Computed values

crystal	symmetry	functional	result	lab value
12R-PbI2	R-3m	r2SCAN+rVV10	volumetric mass density 5.98 g/cm^3; energy relative to the most stable decomposition products -731 meV atom⁻¹; crystal binding energy relative to isolated atoms 2.71 eV/atom	PbI2 (P-3m1): cohesive energy = 2.02 eV per atom (heats of formation); PbI2 (hexagonal, layered, P-3m1): density = 6.2 g/cm³
Ag8RuSb7S8	P1	r2SCAN+rVV10	volumetric mass density 5.74 g/cm^3; energy relative to the most stable decomposition products 198 meV atom⁻¹; crystal binding energy relative to isolated atoms 3.20 eV/atom	-
YB	R-3m	r2SCAN+rVV10	volumetric mass density 4.85 g/cm^3; energy relative to the most stable decomposition products 60 meV atom⁻¹; crystal binding energy relative to isolated atoms 5.75 eV/atom	-
BaGd2Mn2O7	P42/mnm	r2SCAN	volumetric mass density 7.31 g/cm^3; energy relative to the most stable decomposition products 4 meV atom⁻¹; crystal binding energy relative to isolated atoms 6.02 eV/atom; density of states at the Fermi level 0.09 per eV per atom	-
orthorhombic NaYSe2	Pmmn	r2SCAN	volumetric mass density 4.37 g/cm^3; energy relative to the most stable decomposition products 32 meV atom⁻¹; crystal binding energy relative to isolated atoms 4.53 eV/atom	-
TiTaSi	Fddd	revTPSS	volumetric mass density 9.14 g/cm^3; density of states at the Fermi level 0.69 per eV per atom	-
sudburyite (PdSb)	P63/mmc	r2SCAN	volumetric mass density 9.19 g/cm^3; energy relative to the most stable decomposition products -33 meV atom⁻¹; crystal binding energy relative to isolated atoms 3.75 eV/atom; density of states at the Fermi level 0.41 per eV per atom	density = 9.41 g/cm³ (sudburyite, X-ray density)
In3AsTeSe2	Cm	r2SCAN+rVV10	volumetric mass density 5.39 g/cm^3; energy relative to the most stable decomposition products 22 meV atom⁻¹; crystal binding energy relative to isolated atoms 3.20 eV/atom	-